Calculations on the gas-phase dissociative electron attachment e⁻ + InH(NEt2) → InH⁻ + NEt2 with PBE0-D3(BJ)//ωB97X-D3(BJ) (remark: not checked against measurements) yield a thermodynamic threshold (T = 0 K) of 0.66 eV.
Calculations on the electron-induced dipolar dissociation of gaseous BBr$_3$(CO) into Br⁻ and BBr$_2$(CO)⁺ with ωB97M-V//ωB97X-D3(BJ) (remark: not checked against measurements) yield a thermodynamic threshold (T = 0 K) of 7.28 eV.